First-principles data

CHCCHCCH* dissociation to CHCCHCC* + H* on the CoAl(110) surface exposing both Al and Co; harmonic transition-state theory on r2SCAN+rVV10//rev-vdW-DF2 (remark: the same calculation in rev-vdW-DF2 missed its lab check on barriers; the slab's lower magnetic state isn't used); log10 of the forward rate coefficient in s⁻¹ at 200 °C 5.3; log10 of the forward rate coefficient in s⁻¹ at 300 °C 6.7; log10 of the forward rate coefficient in s⁻¹ at 400 °C 7.7; log₁₀(k_−1/s⁻¹), reverse step, per site with θ = 1 for each reacting adsorbate, T = 300 °C 4.8
atomic Cl adsorbed on Al-terminated γ-TiAl(110); detailed balance with unit sticking on optB88-vdW//rev-vdW-DF2 (remark: the same calculation in rev-vdW-DF2 missed its lab check on binding energies); lg(k_des/s⁻¹) at T = 200 °C -24.0; lg(k_des/s⁻¹) at T = 300 °C -17.4; lg(k_des/s⁻¹) at T = 400 °C -12.7
titanium-doped rocksalt ZnO, dopant site fraction 2.08%, compensating cation-vacancy site fraction 2.08%, fully relaxed, single Zn46TiO48 SQS; DFT (PBEsol) (remark: not checked against measurements); a lattice parameter 4.264 Å
reaction Mo(CH3NCH2)(N(CH3)2)* → Mo(N(CH3)2)* + CH3NCH2* on Mo(110); optB88-vdW//rev-vdW-DF2 (remark: this method puts whole depositions too far uphill); reaction energy for separately adsorbed reactants and products 0.53 eV
the reaction CH3NH2* → CH3NH* + H* on Ir(111); harmonic transition-state theory on rev-vdW-DF2 (remark: this method missed its lab check on barriers); log10 of the forward rate coefficient in s⁻¹ at 200 °C 2.4; log10 of the forward rate coefficient in s⁻¹ at 300 °C 4.3; log10 of the forward rate coefficient in s⁻¹ at 400 °C 5.6; log₁₀(k_−1/s⁻¹), reverse step, per site with θ = 1 for each reacting adsorbate, T = 300 °C 5.9; base-10 logarithm of the reactive sticking coefficient at 300 °C -0.3
NH adlayer on Si-terminated C54-TiSi2(111), periodic surface cell of 1.36 square nanometres; rev-vdW-DF2 (remark: the surface itself rearranges; lies above a mixture of thinner and denser layers in rev-vdW-DF2); WF at 8.8 per nm² 3.41 eV; q_Bader per adsorbate (average, 8.8 nm⁻²) -1.46 e
C at the Σ7(321)[-111] symmetric tilt GB in bcc W, at interstitial sites, 1.06 atoms nm⁻² of solute; PBEsol + Landauer transport (remark: the same calculation in r2SCAN missed its lab check on pure metals' clean boundaries; may not be converged); solute-induced increase in specific grain boundary resistance 0 fΩ m²; RA product 1.10 fΩ m²; average probability of electron reflection 50.1 %; Landauer conductance per unit area 0.4556 ×10¹⁵ S/m²
breaking of the Si-O bond in a cluster model of SiO2, Si(OH)2F-OSiH3, on reaction with HF2⁻ in the aqueous phase, 3 additional explicit water molecules, 1 M etchant, associative mechanism; LC-ωPBE-D3(BJ)/SMD//B3LYP-D4 (remark: this method missed its lab check); ΔG(separated reactants → reactant complex) at 25 °C 10.2 kJ/mol; Gibbs energy of activation Δ‡G for TS1 measured from the isolated reactants (formation of the Si-F bond, 25 °C) 34.8 kJ/mol; ΔG of the adduct intermediate with respect to the separate reactants at 25 °C 10.2 kJ/mol; ΔG(separated reactants → TS2) for Si–O bond cleavage with transfer of hydrogen at 25 °C 46.3 kJ/mol; relative Gibbs energy of the post-reaction complex (25 °C, separated reactants as zero) 15.6 kJ/mol
a free-standing (11-20) film of 8 cation layers cut from α (corundum, R-3c) Al2O3, indexed on a 4.8 × 4.8 × 13.0 Å cell, bare; r2SCAN+rVV10 (remark: this method missed its lab check); interlayer relaxation between cation layers 1 and 2 relative to the bulk (numbered from the surface, averaged over both faces) -0.7 %; interlayer relaxation between cation layers 2 and 3 relative to the bulk (numbered from the surface, averaged over both faces) 0.3 %; interlayer relaxation between cation layers 3 and 4 relative to the bulk (numbered from the surface, averaged over both faces) 0.0 %; interlayer relaxation between cation layers 4 and 5 relative to the bulk (numbered from the surface, averaged over both faces) 0.0 %
single gas-phase pair of neutral O and Cd atoms, lowest state found, E(AB) − E(A) − E(B); scalar-relativistic LDA (remark: not checked against measurements); interaction energy ΔE_int at 1.8 Å -2.150 eV; interaction energy ΔE_int at 2 Å -1.987 eV
wurtzite GaN, (0001) film at -3% biaxial strain, uniform polarization reversal through the layered hexagonal structure; DFT (PBEsol) (remark: not checked against measurements); polarisation switching barrier 677.0 meV per formula unit
SiO2 (amorphous, Si-CH3 coverage 4.1 nm⁻²), C atom (in a molecule with no bond to the surface; bonded to 2 H, C and P) of intact adsorbed BuPO3H2, at a coverage of 0.69/nm²; HSE06 ΔSCF on r2SCAN+rVV10 geometries (remark: not checked against measurements; one small patch, and a learned potential made the glass); core-level C 1s binding-energy shift (relative to C bonded to 2 H, C and P in gaseous BuPO3H2) -1.08 eV